{"formula": "TiGeN2O", "sg": "Cc", "xc": "r2SCAN", "static k value": 8.8}
{"formula": "Zn3MgSe3Te", "sg": "Amm2", "case": "-1.5% (001) biaxial strain", "xc": "r2SCAN", "static k value": 8.9}
{"formula": "YRb3Br6", "sg": "R-3", "xc": "PBEsol", "static k value": 6.1}
{"formula": "AlYF6", "sg": "Fm-3m", "case": "-3% (001) biaxial strain", "xc": "PBEsol", "static k value": 5.6}
{"formula": "ZnS", "sg": "P63mc", "expt.": "ZnS (F-43m): static permittivity 8 (polycrystal, hot-pressed, at 8.5-12 GHz)", "xc": "r2SCAN", "static k value": 8.5}
{"formula": "MgBaO2", "sg": "P3121", "xc": "PBEsol", "static k value": 13.1}
{"formula": "half-Heusler CoVGe", "xc": "PBEsol", "remark": "doubtful", "static k value": 43.2}
{"formula": "KHS", "sg": "P21/m", "xc": "PBEsol", "static k value": 6.6}
{"formula": "RaSrMgMoO6", "sg": "F-43m", "xc": "r2SCAN", "remark": "doubtful: two programs disagree under PBEsol", "static k value": 30.3}
{"formula": "NaCl-type MgSe", "case": "+2.4% axial strain in the [001] direction", "xc": "LDA", "static k value": 18.9}
{"formula": "AgSbO2", "sg": "C2/c", "xc": "PBEsol", "remark": "doubtful: two programs disagree under PBEsol", "static k value": 12.2}
{"formula": "AlMg2CuTe4", "sg": "I-42m", "xc": "r2SCAN", "static k value": 8.5}